Computed values

With rev-vdW-DF2//r2SCAN+rVV10, we obtain for the ligand transfer F* + AlH(CH3)2 → H* + AlF(CH3)2, which hands H to a top Si atom (originally bonded to 3 O and 1 F) on α-cristobalite SiO$_2$(101) with an F coverage of 4.9 nm⁻² (1.63 nm² cell) (remark: r2SCAN+rVV10 missed its lab check on barriers; a higher saddle may lie on the way) an activation barrier relative to the adsorbed state of 0.17 eV, an apparent activation barrier relative to the separated reactants of -0.25 eV, an E$_a$,rev (from the adsorbed products) of 0.72 eV and a max_(i<j) (E$_j$ − E$_i$) along the reaction path, including desorption of 0.40 eV.
Calculations on the reaction Cu(CH3CH(CH2)CH3)* + H* → Cu* + CH3CH(CH3)CH3* on Al/Cu-terminated θ-CuAl2(101) with RPBE//rev-vdW-DF2 (remark: this method puts whole depositions too far uphill; a bond is so stretched that an adsorbate may be little more than its pieces) yield an energy change of the surface reaction, each species adsorbed on its own of -0.81 eV.
Calculations on interstitial vanadium in ditungsten nitride (space group I4$_1$/amd) with DFT-r2SCAN (remark: not checked against measurements; the host's order may not be its lowest; the ideal crystal is unstable in this method) yield a solution energy of V relative to bulk V of 6.15 eV.
Calculations on a complex of a native carbon interstitial and phosphorus replacing carbon in 4H-carborundum (on the quasi-cubic site of C, net spin 0 μB at charge +3 and 1 μB at charge +2, in a metastable form at charge +3) with DFT-HSE06 (remark: it has rearranged away from the named sites; the pair isn't bound at some charges; one vibration describes it poorly; such values missed their lab check) yield a Huang–Rhys factor in charge state +3, starting from the geometry of charge state +2 of 15, an effective phonon energy ħΩ in charge state +3, along the +3/+2 configuration coordinate of 41 meV, a Huang–Rhys factor in charge state +2, starting from the geometry of charge state +3 of 12 and an effective phonon energy ħΩ in charge state +2, along the +3/+2 configuration coordinate of 63 meV.
With HSE06-D3(BJ)//r2SCAN+rVV10, we obtain for the reaction Ni(HCOO)* + F* → Ni vacancy + NiF(HCOO)(g) at a top Ni atom (originally bonded to 5 F) on (110)-oriented NiF$_2$ surface (1.20 nm² cell) (remark: not checked against measurements) an energy change on desorption of the etch product of 5.53 eV.
With rev-vdW-DF2//r2SCAN+rVV10, we obtain for the etch step CH3Cl(g) → CH3 (on 1 Ge) + Cl (on 1 Ge) (CH3Cl breaking its C-Cl bond) on bare Ge(111), with adatoms and rest atoms (2×2) (1.66 nm² cell) (remark: not checked against measurements) an adsorption energy E$_{ads}$ before reaction (negative = exothermic) of -0.35 eV and an E(product) − E(separated reactants) of -1.72 eV.
With DFT-r2SCAN, we obtain for β-Ga$_2$O$_3$:V (C2/m) with [V] = 1.6×10²¹ cm⁻³ (4.17% of the Ga sites) (periodic array of neutral dopants, site beside 6 O, at the undoped r2SCAN lattice, site symmetry m, no spin-orbit coupling) (remark: not checked against measurements) an electron–dopant scattering potential (rms matrix element × cell volume) for states 0.67 Å⁻¹ apart and 1.21 eV from the band edge of 44 eV Å³.
Calculations on palladium replacing yttrium in Al$_3$YN$_4$ (space group Cm) (an ordered alloy) with DFT-r2SCAN yield a nearest-neighbour Pd–N distance, charge state +3 of 1.82 Å, a palladium displacement from the lattice site in the +3 charge state of 0.62 Å, a nearest-neighbour Pd–N distance, charge state +2 of 1.94 Å, a palladium displacement from the lattice site in the +2 charge state of 0.07 Å, a nearest-neighbour Pd–N distance, charge state -1 of 2.12 Å and a palladium displacement from the lattice site in the -1 charge state of 0.12 Å.
Calculations on an ordered monolayer of the carboxylic acid C19H38O2 (R-COOH → RCOO* + H*, R = octadecyl, H* on a surface anion) on bare β-Ga2O3(010) with rev-vdW-DF2 (remark: not checked against measurements; the uncoated surface has a lower, rebuilt form; a small difference, which magnifies errors) yield a ΔE per added molecule (1.46 → 2.91 molecules/nm², ΔE < 0 favorable) of -3.5 eV and a ΔE per added molecule (2.91 → 4.37 molecules/nm², ΔE < 0 favorable) of -3.5 eV.
Calculations on the reaction O-H* + Ga2Cl6 → O-Ga2Cl5* + HCl (first ligand exchange) on hydroxylated α-Al2O3(0001), with 15.3 bridging OH per nm² (1.37 nm² cell) with r2SCAN+rVV10 yield a TS distance between the H and Cl atoms that become bonded of 1.43 Å, a TS distance between the Ga and O atoms that become bonded of 1.87 Å, a R(O-H) in the transition-state geometry, bond broken of 1.42 Å, a R(Ga-Cl) in the transition-state geometry, bond broken of 3.05 Å and a lower bound on the imaginary frequency of the transition state of 260 cm-1.
With r2SCAN+rVV10, we obtain for the clean (110) surface of GaAs following HCl adsorption to a coverage of 6.7 molecules/nm² (1.35 nm² cell) (remark: a rebuilt layer, which a real surface needn't reach; from a provisional projection) an average Ga-As back-bond ICOHP before surface modification (bonds that stay intact, surface Ga that receives 1 added Cl) of -5.17 eV and a post-modification mean ICOHP of surviving back bonds to As at surface Ga bonded to 1 added Cl of -5.00 eV.
Calculations on Mo substituting for Ru at the Σ3 (111)[1$\bar{1}$0] symmetric tilt grain boundary in CsCl-type RuAl (6.49 solute atoms per nm²) with DFT-r2SCAN yield a shortest Mo-Ru contact of 2.31 Å, a shortest Mo-Al contact of 2.64 Å, a molybdenum solute charge by Bader partitioning of -0.21 e and a grain boundary expansion relative to the clean boundary, measured along the boundary normal of 0.17 Å.
With rev-vdW-DF2, we obtain for an ordered monolayer of the thiol C11H24OS (R-SH → RS* + H*, R = 11-hydroxyundecyl, H* on a surface anion) on bare monoclinic ZrO$_2$($\bar{1}$11) substrate (remark: not checked against measurements; a small difference, which magnifies errors; at one density or more, protons moved, so the layer isn't quite the equation's product) a ΔE per added molecule (2.25 → 4.51 molecules/nm², ΔE < 0 favorable) of -1.8 eV.
With HISS, we obtain for an As vacancy with added Cl near the interface of Al$_2$O$_3$ on cation-terminated In$_{0.5}$Ga$_{0.5}$As(001) (2.0 Å into the In0.5Ga0.5As from interface 1, the upper cation-terminated (001) face of In0.5Ga0.5As against Al2O3) (remark: one site in one model; includes a wider rearrangement of the stack; not checked against measurements) a ΔE$_{rxn}$ for passivation at E$_F$ = (E$_C$ + E$_V$)/2 of In$_{0.5}$Ga$_{0.5}$As (molecular Cl$_2$ reservoir, negative = exothermic) of -2.16 eV and a passivation energy ΔE$_{pass}$ with HCl as precursor and 1/2 H$_2$ as by-product (negative = exothermic), E$_F$ at midgap of In$_{0.5}$Ga$_{0.5}$As of -1.14 eV.
With r2SCAN with HSE06 band edges, we obtain for interstitial platinum in boron nitride (space group F$\bar{4}$3m) (remark: a lower state may be missing; the guest may have taken a host atom's site; not converged with the cell's size; spin-orbit coupling matters here, and is left out; less sure for a partly filled d or f shell; the host's gap may be too narrow) a (0/1+) donor level above the valence band of 2.91 eV, a (0/1+) donor level below the conduction band of 2.88 eV, a (1-/0) acceptor level above the valence band of 3.83 eV and a (1-/0) acceptor level below the conduction band of 1.96 eV.
Calculations on indium-doped wurtzite ZnO (8.33% of the cation sites) with 4.17% compensating cation vacancies (stress-free, one quasi-random Zn42In4O48 cell) with DFT (LDA) (remark: the same calculation in HSE06 missed its lab check) yield a computed electronic band gap (counting any defect levels) of 0.64 eV.
Calculations on the gas-phase silylation Cu(dmap)2 + SiHCl3 → Cu(SiCl3)(dmap) + Hdmap (Hdmap: 1-dimethylamino-2-propanol, dmap: 1-dimethylamino-2-propoxide) with ωB97X-D3(BJ) yield a r(Cu–O) of the reacting bond in the first reactant of 1.88 Å, a BO_Mayer(Cu–O) of the reacting bond in reactant 1 of 1.17, a Hirshfeld charge of Cu in the first reactant of 0.57 e, a length of the hydrogen–silicon bond that reacts in the second reactant of 1.47 Å and a H-Si Mayer BO (reacting bond, reactant 2) of 0.94.
With HSE06 on r2SCAN geometries, we obtain for Sn_Ti-doped cubic SrTiO$_3$ (Pm-3m) at 6.25% Ti-site occupancy (1.0×10^21 cm^-3) (periodic array of neutral dopants, at the undoped r2SCAN lattice, no spin-orbit coupling) (remark: not checked against measurements) a computed undoped host band gap of 3.306 eV.
Calculations on interstitial oxygen diffusion in ditantalum carbide (space group P$\bar{3}$m1) (in the fastest direction, within the (001) plane) with PBEsol + harmonic transition-state theory on rescaled r2SCAN geometries and vibrations (remark: not checked against measurements; one saddle of the network is mostly a move of host atoms, with an assumed prefactor) yield a base-10 logarithm of the diffusivity D (m²/s) at 100 °C of -29.8, a base-10 logarithm of the diffusivity D (m²/s) at 400 °C of -19.3, a base-10 logarithm of the diffusivity D (m²/s) at 800 °C of -14.4, an activation energy for diffusion from the Arrhenius slope at 400 °C of 1.74 eV and a base-10 logarithm of the Arrhenius prefactor for diffusion in m²/s at 400 °C of -6.3.
Calculations on the reaction Si-C + HCl → Si-Cl + H-C of one molecule with one Si-C bond in a-SiOCN (11 at.% H, Si$_{40}$O$_{40}$N$_{18}$C$_{10}$H$_{14}$ supercell) (at one 1.88 Å bond picked as typical, with the attacked Si bonded to 2 O, 1 N and 1 C, and the leaving C to 4 Si at angles of 105°, 111° and 122° to the bond, before the molecule comes) with r2SCAN+rVV10 (remark: the glass is a bond-switching model) yield a Bader atomic charge Q of the attacked silicon centre of 3.06 e and a partial charge (Bader) on the leaving C of -2.73 e.
With DFT-r2SCAN, we obtain for O at the Σ19 (116) symmetric tilt grain boundary about [1$\bar{1}$0] in bcc W (one solute atom per 0.62 nm²) (remark: not checked against measurements; the host has moments that may be an artifact) a surface binding energy of the solute relative to an interstitial site in bulk W, negative for binding, at the most stable site on either fracture surface of -5.29 eV.
Calculations on the reaction Si-Si + HBr → Si-Br + H-Si of one molecule with one Si-Si bond in non-crystalline SiC hydrogenated to 42 at.% H (cell formula Si$_{40}$C$_{44}$H$_{60}$) (at one 2.39 Å bond picked as typical, with the attacked Si bonded to 1 H, 2 C and 1 Si, and the leaving Si to 2 C and 2 Si at angles of 95°, 115° and 130° to the bond, in the product) with r2SCAN+rVV10 (remark: the glass is a bond-switching model) yield a Bader atomic charge Q of the attacked silicon centre of 2.65 e, a partial charge (Bader) on the leaving Si of 2.14 e, a Bader charge q of the Br from the incoming molecule of -0.66 e and a q$_{Bader}$(transferred H) of -0.68 e.
Calculations on the reaction Co(CO)$_3$(NO)* → Co(CO)$_3$* + NO* on the Co/Si termination of CoSi(100) precovered by H at 12.8 per nm² (1.17 nm² cell) with harmonic transition-state theory on rev-vdW-DF2 (remark: this method missed its lab check on clean surfaces' barriers; the layer rearranges into a higher form than its reference, and a lower one may exist; only an estimate, as no saddle converged; may be too fast, as any rise to the separated fragments isn't counted; further bonds break past the saddle) yield a log10 of the unblocked reaction probability per gas-surface encounter at 300 °C (no blocking by the layer) of -7.3.
With LAK with a full core hole on r2SCAN geometries, we obtain for an O atom (of a hydroxyl; neighbours Ga at 1.87 Å (which has 4 O), Ga at 2.26 Å (5 O), In at 2.32 Å (6 O); H at 0.993 Å; 0.99 Å from the defect) at interstitial H (charge +1; as a hydroxyl; nearest metals Zn at 2.3 Å, Zn at 2.4 Å, Ga at 2.4 Å, Ga at 2.5 Å and In at 3.0 Å) in amorphous In-Ga-Zn oxide (In:Ga:Zn = 2:3:1) (1 eV broadening, energy scale calibrated to ZnO's measured peak) (remark: such values missed their lab check; a learned potential made the glass) an O K-edge XANES onset energy at σ = 0.25 Mb of 533.88 eV, an O K-edge XAS intensity-weighted average energy (IWAE, 528–548 eV) of 539.87 eV, an O K-edge XANES peak energy (peak 1 of 2) of 535.3 eV and an O K-edge NEXAFS peak energy (2nd peak out of 2) of 539.4 eV.